First-principles data

bare RuAl(110), Si atom (bonded to N and 3 C) of intact adsorbed SiMe3(NMe2), coverage 1.00 per nm² | RPBE ΔSCF on r²SCAN+rVV10 geometries (remark: not checked against measurements; the hole is probably overscreened in this small cell) | core-level Si 2p3/2 binding-energy shift (relative to Si bonded to N and 3 C in gaseous SiMe3(NMe2), after adding the adsorbate-free surface's work function): -0.09 eV
bare a-InGaZnO₄, Si atom (in SiH3; bonded to 3 H, and to O of the surface) of reacted SiH4 (split into SiH3 (on O) and H (on Ga)), coverage = 0.86/nm2 | PBEsol ΔSCF on r²SCAN+rVV10 geometries (remark: not checked against measurements; one small patch, and a learned potential made the glass; other products may be lower) | Si 2p3/2 binding energy shift relative to Si bonded to 4 H in gas-phase SiH₄: -0.90 eV
clean monoclinic HfO₂(1̄11) slab, Si atom (in SiH3; bonded to 3 H, and to O of the surface) of reacted trisilylamine (split into SiH3 (on O) and H6NSi2 (on Hf)), coverage = 0.76/nm2 | PBEsol ΔSCF on r²SCAN+rVV10 geometries (remark: not checked against measurements; other products may be lower) | Si 2p3/2 photoelectron binding-energy shift ΔE_b, taking Si bonded to 3 H and N in gaseous SiH₃(NSi₂H₆) as zero: -0.55 eV
α-cristobalite SiO₂(101) slab with single (Q3) silanols at a coverage of 4.9 nm⁻², Si atom (in C4H11NSi; bonded to H and N, and to O of the surface) of the adsorbed product of the step O-SiH2(NEt2)* + H → O-SiH(NEt2)* + H2 (earlier: SiH2(NEt2)2 binds at O-H and loses NEt2 as HNEt2), coverage = 0.61/nm2 | r²SCAN ΔSCF on r²SCAN+rVV10 geometries (remark: not checked against measurements; the product may have lower forms) | core-level Si 2p3/2 binding-energy shift (relative to Si bonded to 2 H and 2 N in gaseous SiH2(NEt2)2): 0.94 eV | initial-state part of the Si 2p3/2 shift (relative to Si bonded to 2 H and 2 N in gaseous SiH2(NEt2)2): 1.67 eV | final-state (screening) part of the Si 2p3/2 shift (relative to Si bonded to 2 H and 2 N in gaseous SiH2(NEt2)2): -0.73 eV
bare Co(0001), Si atom (in H4Si2; bonded to 2 H and Si, and to 3 Co of the surface; one of 2 alike) of reacted Si2H6 (split into H4Si2 (on Co) and 2 × H (on Co)), coverage 1.19 per nm² | r²SCAN ΔSCF on r²SCAN+rVV10 geometries (remark: not checked against measurements; other products may be lower) | Si 2p3/2 core-level shift relative to Si bonded to 3 H and one Si in gas-phase Si₂H₆ after adding the work function of the adsorbate-free surface: -2.19 eV | ΔBE_initial(Si 2p3/2) vs Si bonded to 3 H and Si in gas-phase Si₂H₆ (adsorbate-free surface WF added): 1.15 eV | ΔBE_final-state(Si 2p3/2) relative to Si bonded to 3 H and Si in Si₂H₆(g) after adding Φ of the adsorbate-free surface: -3.34 eV
pristine p(2×2)-reconstructed Si(100) with buckled dimers, Si atom (bonded to F and 3 C) of intact adsorbed SiMe3F, coverage = 0.85/nm2 | HSE06 ΔSCF on r²SCAN+rVV10 geometries (remark: not checked against measurements; at best metastable, as a reacted form is lower; less sure, as electrons probably drifted into a level that the hole pulls down) | core-level Si 2p3/2 binding-energy shift (relative to Si bonded to F and 3 C in gaseous SiMe3F): 0.28 eV
clean Ru(0001) surface, Si atom (in CH3Cl2Si; bonded to C and 2 Cl, and to Ru of the surface) of reacted SiMeCl3 (split into CH3Cl2Si (on Ru) and Cl (on Ru)), coverage = 0.99/nm2 | r²SCAN ΔSCF on r²SCAN+rVV10 geometries (remark: not checked against measurements; other products may be lower) | core-level Si 2p3/2 binding-energy shift (relative to Si bonded to C and 3 Cl in gaseous SiMeCl3, after adding the adsorbate-free surface's work function): -3.26 eV | initial-state part of the Si 2p3/2 shift (relative to Si bonded to C and 3 Cl in gaseous SiMeCl3, after adding the adsorbate-free surface's work function): -0.44 eV | final-state (screening) part of the Si 2p3/2 shift (relative to Si bonded to C and 3 Cl in gaseous SiMeCl3, after adding the adsorbate-free surface's work function): -2.82 eV
β-Si₃N₄(0001) termination carrying 6.0 NH₂ + 6.0 NH per nm², Si atom (in C4H13N2Si; bonded to H and 2 N, and to N of the surface) of the adsorbed product of the step N-H* + SiH(NMe2)3 → N-SiH(NMe2)2* + HNMe2, coverage = 0.67/nm2 | HSE06 ΔSCF on r²SCAN+rVV10 geometries (remark: not checked against measurements; the product may have lower forms) | core-level Si 2p3/2 binding-energy shift (relative to Si bonded to H and 3 N in gaseous SiH(NMe2)3): -1.06 eV
bare NiSi(010), in the setting Pnma, whose b is the shortest axis, Si atom (in SiH3; bonded to 3 H, and to 2 Ni and Si of the surface) of reacted SiH3Cl (split into SiH3 (on Ni and Si) and Cl (on Si)), coverage 0.89 per nm² | PBEsol ΔSCF on r²SCAN+rVV10 geometries (remark: not checked against measurements; the thin slab distorts; the surface is metastable, as it has a lower form; other products may be lower) | vacuum-referenced Si 2p3/2 BE shift (adsorbate-free substrate's work function added) from the gas-phase SiH₃Cl value for Si with bonds to 3 H and Cl: -3.11 eV
Ir(111)-(2×2) with 0.25 ML of O in fcc sites, Si atom (bonded to 4 Cl) of intact adsorbed SiCl4, coverage = 0.98/nm2 | r²SCAN ΔSCF on r²SCAN+rVV10 geometries (remark: not checked against measurements; at best metastable, as a reacted form is lower) | Si 2p3/2 binding energy shift relative to Si bonded to 4 Cl in gas-phase SiCl₄, with the work function of the adsorbate-free surface added: -1.23 eV | initial-state contribution to ΔCEBE(Si 2p3/2) w.r.t. Si bonded to 4 Cl in an isolated SiCl₄ molecule, with the work function φ of the adsorbate-free slab added: 0.74 eV | relaxation contribution to the Si 2p3/2 chemical shift relative to Si bonded to 4 Cl in the free SiCl₄ molecule, after addition of the adsorbate-free substrate's work function: -1.97 eV
hydroxylated wz-ZnO(0001) (5.6 μ-OH nm⁻²), Si atom (in C3H9Si; bonded to 3 C, and to O of the surface) of the adsorbed product of the step O-H* + SiMe3(NMe2) → O-SiMe3* + HNMe2, coverage = 0.92/nm2 | PBEsol ΔSCF on r²SCAN+rVV10 geometries (remark: not checked against measurements; the slab has an unscreened polarization field; the product may have lower forms) | Si 2p3/2 XPS chemical shift vs. Si bonded to N and 3 C in gas-phase DMATMS: -1.76 eV
hydroxylated α-Al₂O₃(11̄02) surface with 4.1 terminal and 4.1 bridging OH groups per nm², Si atom (in C3H9Si; bonded to 3 C, and to O of the surface) of the adsorbed product of the step O-H* + SiMe3(NMe2) → O-SiMe3* + HNMe2, coverage = 0.82/nm2 | HSE06 ΔSCF on r²SCAN+rVV10 geometries (remark: not checked against measurements; the product may have lower forms) | Si 2p3/2 XPS chemical shift vs. Si bonded to N and 3 C in gas-phase DMATMS: -0.73 eV
clean Rh(111) surface, Si atom (in BrSi; bonded to Br, and to 3 Rh of the surface) of reacted SiBr4 (split into BrSi (on Rh) and 3 × Br (on Rh)), coverage = 1.01/nm2 | r²SCAN ΔSCF on r²SCAN+rVV10 geometries (remark: not checked against measurements; other products may be lower) | Si 2p3/2 binding energy shift relative to Si bonded to 4 Br in gas-phase SiBr₄, with the work function of the adsorbate-free surface added: -4.85 eV | initial-state contribution to ΔCEBE(Si 2p3/2) w.r.t. Si bonded to 4 Br in an isolated SiBr₄ molecule, with the work function φ of the adsorbate-free slab added: -1.93 eV | relaxation contribution to the Si 2p3/2 chemical shift relative to Si bonded to 4 Br in the free SiBr₄ molecule, after addition of the adsorbate-free substrate's work function: -2.92 eV
Mo(110), with half a layer of O in threefold hollows (2×1), Si atom (bonded to 3 C and Cl) of intact adsorbed SiMe3Cl, coverage 0.89 per nm² | r²SCAN ΔSCF on r²SCAN+rVV10 geometries (remark: not checked against measurements; at best metastable, as a reacted form is lower) | Si 2p3/2 core-level shift (CLS) referenced to Si with 3 C and one Cl as neighbors in the free chlorotrimethylsilane molecule, with the adsorbate-free substrate's work function added: -0.40 eV | initial-state part of the Si 2p3/2 shift (relative to Si bonded to 3 C and Cl in gaseous SiMe3Cl, after adding the adsorbate-free surface's work function): 1.31 eV | final-state (screening) part of the Si 2p3/2 shift (relative to Si bonded to 3 C and Cl in gaseous SiMe3Cl, after adding the adsorbate-free surface's work function): -1.71 eV
bare W(110), Si atom (in C2H6Si; bonded to 2 C, and to 3 W of the surface) of the adsorbed product of the step SiMe3* → SiMe2* + Me* (earlier: SiMe3(NMe2) dissociates at its bond to NMe2), coverage 0.88 per nm² | r²SCAN ΔSCF on r²SCAN+rVV10 geometries (remark: not checked against measurements; the product may have lower forms) | core-level Si 2p3/2 binding-energy shift (relative to Si bonded to N and 3 C in gaseous SiMe3(NMe2), after adding the adsorbate-free surface's work function): -1.61 eV | initial-state part of the Si 2p3/2 shift (relative to Si bonded to N and 3 C in gaseous SiMe3(NMe2), after adding the adsorbate-free surface's work function): 1.65 eV | final-state (screening) part of the Si 2p3/2 shift (relative to Si bonded to N and 3 C in gaseous SiMe3(NMe2), after adding the adsorbate-free surface's work function): -3.26 eV
clean (001)-oriented C54 TiSi₂ surface, Si atom (in C3H9Si; bonded to 3 C, and to Si of the surface) of reacted SiHMe3 (split into C3H9Si (on Si and Ti) and H (on Si and Ti)), coverage = 0.64/nm2 | RPBE ΔSCF on r²SCAN+rVV10 geometries (remark: not checked against measurements; the thin slab distorts; the surface is metastable, as it has a lower form; other products may be lower) | core-level Si 2p3/2 binding-energy shift (relative to Si bonded to H and 3 C in gaseous SiHMe3, after adding the adsorbate-free surface's work function): -2.09 eV
clean (100) surface of TiN, Si atom (in ClH2Si; bonded to 2 H and Cl, and to Ti of the surface) of reacted SiH2Cl2 (split into ClH2Si (on Ti) and Cl (on Ti)), coverage = 0.86/nm2 | PBEsol ΔSCF on r²SCAN+rVV10 geometries (remark: not checked against measurements; other products may be lower) | ΔBE(Si 2p3/2) vs. Si bonded to 2 H and 2 Cl in SiH₂Cl₂(g) after adding Φ of the adsorbate-free surface: -5.67 eV